DFT results

PBEsol+D3(BJ) predicts that Ag replacing K in CuKS (P6_3/mmc) (1 of 8 replaced) (remark: doubtful: it includes the strain energy of another functional's geometry) has a substitutional energy of 2.69 eV.
r²SCAN+SOC gives the (110) surface of Ta2NbRu2Cu (P4mm) (6.4 Å film) (remark: doubtful: it includes the strain energy of another functional's geometry) a surface energy σ of 2.28 J/m².
HISS predicts that the (11-20) surface of Cd3STe2 (P3m1) (6.6 Å film) has an ionization potential (IP) of 6.20 eV.
HSE06+D3(BJ) gives I replacing Cl (site 2 of 2) in InClBr2 (P1) (1 of 8 replaced) (remark: doubtful: it includes the strain energy of another functional's geometry) a substitutional energy of 0.59 eV.
r2SCAN meta-GGA predicts that a neutral vanadium monovacancy in VMg3O4 (Pm-3m) (supercell of 32 atoms) has an average outward movement of the atoms coordinating the defect site of 0.138 angstrom and a displacement d_max of the most displaced host atom of 0.141 angstrom.
HLE17 gives As substituting for O (site 6 of 8) in LaTiNO2 (P1) (12.5% As) (remark: doubtful) a calculated largest energy gap near the Fermi level of 0.541 eV.
r2SCAN meta-GGA predicts that Sn substituting for Si (3-fold site) in La2CuSi2 (C2/m) (1 in 12) has a DOS near E_F (about ±0.4 eV) of 0.580 states/eV per atom.
DFT-LDA gives a sheet of TiMo2S3Se3 (Cm) (1 layer) (remark: doubtful) an EA of 5.82 eV.
DFT (PBEsol) predicts that the (11-20) surface of PdCeSb (P6_3/mmc) (4.6 Å slab) has an E_vac − E_F of 3.87 eV.
HSE06 hybrid DFT gives the (11-20) surface of CuNbSe2 (P6_3mc) (8.8 Å slab) (remark: doubtful: it includes the strain energy of another functional's geometry) a surface energy σ of 1.04 J/m².
r2SCAN meta-GGA predicts that Fe replacing Zn in zinc-blende ZnSe (1 of 27 replaced) has a total spin moment per cell of 4 μ_B and a maximum site-projected spin moment of 3.438 μ_B.
DFT (PBEsol) predicts that SnSi3C (Imm2) has a bulk elastic modulus of 104 GPa.
r2SCAN meta-GGA gives the (010) surface of VNb2Ta3C6 (C2/m) (9.3 Å slab) an E_vac − E_F of 3.72 eV.
HSE06 hybrid DFT gives Ag replacing Au in AuNb3 (P4/mmm) (1 of 8 replaced) (remark: doubtful: it includes the strain energy of another functional's geometry) a substitutional energy of 0.99 eV.
N12 predicts that the (110) surface of XA-type GaCoMn2 (4.0 Å slab) has a DOS near E_F (about ±0.2 eV) of 0.816 states/eV per atom, a spin polarization ratio near the Fermi energy of -42.26 % and a maximum site-projected spin moment of 3.617 μ_B.
r2SCAN meta-GGA gives a neutral O interstitial defect in AuSrAs (P-6m2) (supercell of 36 atoms) a DOS near E_F (about ±0.4 eV) of 0.102 states/eV per atom.
PET-MAD-S 1.6 (machine-learned potential) gives Zn2Ag2La3Sr (Cm) a formation energy from the elements of -0.28 eV atom⁻¹.
DFT (PBEsol) gives the (110) surface of Pt4Mo (I4/mmm) (5.8 Å slab) an E_vac − E_F of 5.35 eV.
DFT (PBEsol) predicts that the (11-20) surface of double perovskite CoFeLa2O6 (R-3) (5.4 Å slab) has a net spin moment of 0.54 Bohr magnetons per atom.
r2SCAN meta-GGA predicts that ordered Ta0.5Nb0.5Fe3 (P4/mmm) has a DOS near E_F (about ±0.4 eV) of 0.842 states/eV per atom, a spin polarization ratio near the Fermi energy of -84.20 % and a maximum site-projected spin moment of 1.968 μ_B.
r²SCAN+rVV10 gives K2H2FeOF5 (C2/c) a maximum site-projected spin moment of 4.144 μ_B.
r²SCAN+rVV10 gives Mg replacing Cr (site 1 of 2) in Cr2VScO6 (R3) (1 of 8 replaced) a total spin moment per cell of 14 μ_B and a maximum site-projected spin moment of 2.528 μ_B.
PET-MAD-S 1.6 (machine-learned potential) gives AgAu4Pd4 (I4/mmm) a Hill shear modulus of 35.05 GPa, a Hill Young's modulus E_H of 96.71 GPa, an elastic stiffness constant C11 of 197.5 GPa, an elastic stiffness constant C12 of 92.11 GPa, an elastic stiffness constant C13 of 116.2 GPa and an elastic stiffness constant C33 of 163.7 GPa.
HSE06 hybrid DFT predicts that Pb replacing Ga (next to 3 As and 1 P) in ordered In0.25Ga0.75P0.25As0.75 (Pmm2) (1 of 12 replaced) has a calculated largest energy gap near the Fermi level of 0.688 eV and a calculated energy gap between occupied and unoccupied states of 0.000 eV.
DFT (PBEsol) predicts that a neutral Ni vacancy in Mg2NiAg (P4/mmm) (32-atom cell, from the pure elements) has an energy of formation of 0.39 eV.
HSE06 hybrid DFT predicts that a neutral Au monovacancy in Zn4Cu3Au (P4/mmm) (supercell of 32 atoms) has a DOS near E_F (about ±0.4 eV) of 0.210 states/eV per atom.
HISS gives Cu2Ni3Co (P3m1) (remark: doubtful: the cells may be in different spin or electronic states, so their differences needn't come from the stated change) a net spin moment of 0.79 Bohr magnetons per atom.
PET-OMat-S (machine-learned potential) gives Ni replacing Al in AlTi3C2 (P6_3/mmc) (1 of 8 replaced) a substitutional energy of 1.15 eV.
MACE-MPA-0 (machine-learned potential) gives CaSrGeO4 (Cmcm) a formation energy from the elements of -2.57 eV atom⁻¹.
r2SCAN meta-GGA gives the (100) surface of Ca6ZnGa (I4/mmm) (13.1 Å film) an avg. NN distance r_NN of 3.283 angstrom, a z_max − z_min of the slab's atomic positions of 10.72 angstrom and a min. internuclear distance of 3.080 angstrom.
HSE06 hybrid DFT gives the (101) surface of Nb2Co2In (P4/mbm) (4.2 Å film) a DOS near E_F (about ±0.2 eV) of 0.545 states/eV per atom.
DFT (PBEsol) gives Pb replacing Sn in SnAg2Mg (P4/mmm) (1 of 8 replaced) a substitutional energy of 0.44 eV.